Computed values

| formula | symmetry | case | functional | remark | result |
|---|---|---|---|---|---|
| MgHfZn11 | No. 2 | - | DFT-HSE06 | - | near-Fermi-level density of states (DOS, window half-width ≈ 0.4 eV) 0.196 states/eV per atom |
| Ba2AuN2 | No. 2 | neutral N vacancy, cell size N_atoms = 30 | DFT-PBEsol | - | near-Fermi-level density of states (DOS, window half-width ≈ 0.4 eV) 0.489 states/eV per atom |
| Sn2Pt3S3Se7 | No. 156 | - | HSE12s | - | near-Fermi-level density of states (DOS, window half-width ≈ 0.4 eV) 0.069 states/eV per atom |
| Sc2TiB6 | No. 162 | - | HSEsol | - | near-Fermi-level density of states (DOS, window half-width ≈ 0.4 eV) 0.211 states/eV per atom |
| YNiSn | No. 157 | neutral Ni vacancy (next to 6 Sn and 3 Y), cell size N_atoms = 27 | DFT-PBEsol | - | near-Fermi-level density of states (DOS, window half-width ≈ 0.4 eV) 0.512 states/eV per atom |
| HfZr6C2N5 | Imm2 | B substituting for C (next to 2 Hf and 4 Zr), 1 in 4 | DFT-r2SCAN | - | near-Fermi-level density of states (DOS, window half-width ≈ 0.4 eV) 0.263 states/eV per atom |
| MgYSc4Se8 | No. 160 | neutral Se vacancy (next to 4 Sc), cell size N_atoms = 28 | DFT-PBEsol | - | near-Fermi-level density of states (DOS, window half-width ≈ 0.4 eV) 0.566 states/eV per atom |
| PtCu5 | No. 8 | Cu-site Au (site 5 of 5), on 1 of 30 sublattice sites | DFT-PBEsol | - | near-Fermi-level density of states (DOS, window half-width ≈ 0.4 eV) 0.393 states/eV per atom |
| Ni5Cu3In4 | No. 10 | In-site Ge (next to 3 Cu and 7 Ni), on 1 of 8 sublattice sites | r2SCAN+rVV10 | - | near-Fermi-level density of states (DOS, window half-width ≈ 0.4 eV) 0.482 states/eV per atom |
| CaCu2Ga3 | No. 191 | Cu-site Pt, on 1 of 12 sublattice sites | DFT-HSE06 | - | near-Fermi-level density of states (DOS, window half-width ≈ 0.4 eV) 0.230 states/eV per atom |
| TiSn2S2Se4 | No. 12 | - | rev-vdW-DF2 | - | near-Fermi-level density of states (DOS, window half-width ≈ 0.4 eV) 0.282 states/eV per atom |
| Hf2GeSb | No. 160 | neutral N interstitial, cell size N_atoms = 28 | HISS | - | near-Fermi-level density of states (DOS, window half-width ≈ 0.4 eV) 0.342 states/eV per atom |
| MnGa6 | No. 63 | Ga-site Cd (site 2 of 3), on 1 of 24 sublattice sites | r2SCAN+SOC | - | near-Fermi-level density of states (DOS, window half-width ≈ 0.4 eV) 0.313 states/eV per atom |
| AuCuIn2Sn4 | P3m1 | - | SG4 | - | near-Fermi-level density of states (DOS, window half-width ≈ 0.4 eV) 0.463 states/eV per atom |
| Sc6P2S3O | No. 2 | P-site Se, on 1 of 6 sublattice sites | DFT-HSE06 | - | near-Fermi-level density of states (DOS, window half-width ≈ 0.4 eV) 0.305 states/eV per atom |
| CaGeN | No. 129 | neutral Ge on the Ca site, cell size N_atoms = 24 | optB88-vdW | - | near-Fermi-level density of states (DOS, window half-width ≈ 0.4 eV) 0.167 states/eV per atom |
| Ag6ZnSn2 | No. 71 | neutral Zn on the Ag site (11-fold site), cell size N_atoms = 27 | DFT-r2SCAN | - | near-Fermi-level density of states (DOS, window half-width ≈ 0.4 eV) 0.299 states/eV per atom |
| Ca2Pt4CuSi3 | No. 115 | neutral Cu on the Si site (4-fold site), cell size N_atoms = 30 | HISS | - | near-Fermi-level density of states (DOS, window half-width ≈ 0.4 eV) 0.359 states/eV per atom |
| Nb3Te4 | No. 176 | Nb-site Mo, on 1 of 12 sublattice sites | DFT-HSE06 | - | near-Fermi-level density of states (DOS, window half-width ≈ 0.4 eV) 0.248 states/eV per atom |
| HfZrCS | No. 164 | neutral S vacancy, cell size N_atoms = 32 | HISS | - | near-Fermi-level density of states (DOS, window half-width ≈ 0.4 eV) 0.207 states/eV per atom |
| ordered Ta0.5Nb0.5N | No. 164 | neutral N vacancy, cell size N_atoms = 36 | DFT-PBEsol | - | near-Fermi-level density of states (DOS, window half-width ≈ 0.4 eV) 0.371 states/eV per atom |
| Nb3W5 | No. 229 | neutral H interstitial, cell size N_atoms = 32 | DFT-PBEsol | - | near-Fermi-level density of states (DOS, window half-width ≈ 0.4 eV) 0.481 states/eV per atom |
| Mn2FePt2Ni7 | No. 65 | neutral Ni vacancy (next to 2 Fe, 2 Mn and 8 Ni), cell size N_atoms = 24 | SOGGA11 | - | near-Fermi-level density of states (DOS, window half-width ≈ 0.4 eV) 1.091 states/eV per atom; near-EF spin polarization -0.72 %; cell spin magnetic moment 27.99 μ_B; largest on-site spin moment 3.391 μ_B |
| SrCuGe | P-6m2 | neutral He interstitial, 24-atom cell | DFT-HSE06 | doubtful | near-Fermi-level density of states (DOS, window half-width ≈ 0.4 eV) 0.408 states/eV per atom |
| MgLa2Zn3Al4 | No. 115 | neutral Zn vacancy (4-fold site), cell size N_atoms = 30 | PBEsol+D3(BJ) | - | near-Fermi-level density of states (DOS, window half-width ≈ 0.4 eV) 0.432 states/eV per atom |
| B2 VRu | Pm-3m | Sr substituting for V, 1 in 16 | MS-B86bl | - | near-Fermi-level density of states (DOS, window half-width ≈ 0.4 eV) 1.275 states/eV per atom |
| TaNb2MoCo12 | No. 107 | neutral Mo on the Nb site (site 1 of 2), cell size N_atoms = 32 | SOGGA | - | near-Fermi-level density of states (DOS, window half-width ≈ 0.4 eV) 0.997 states/eV per atom |
| Zr2V3Mn | No. 166 | - | DFT-PBEsol | - | near-Fermi-level density of states (DOS, window half-width ≈ 0.4 eV) 1.135 states/eV per atom |
| Sc2TaRh9 | No. 123 | neutral Rh vacancy (site 4 of 4), cell size N_atoms = 48 | DFT-PBEsol | - | near-Fermi-level density of states (DOS, window half-width ≈ 0.4 eV) 0.933 states/eV per atom |
| Hf6O | R-3 | neutral Hf vacancy, 28-atom cell | DFT-PBEsol | - | near-Fermi-level density of states (DOS, window half-width ≈ 0.4 eV) 0.697 states/eV per atom |
| Cu2GeTe3 (copper germanium telluride) | No. 8 | Ge-site Re, on 1 of 5 sublattice sites | TM | - | near-Fermi-level density of states (DOS, window half-width ≈ 0.4 eV) 0.254 states/eV per atom |
| YRhGa | Pnma | - | MVS | - | near-Fermi-level density of states (DOS, window half-width ≈ 0.4 eV) 0.558 states/eV per atom |